Calculated properties

Sn₄HgSeTe₄ [No. 160]
functional: SevenNet-0 (machine-learned potential)
remark: without LO-TO splitting
highest-frequency Γ mode without LO–TO splitting: 146 cm^-1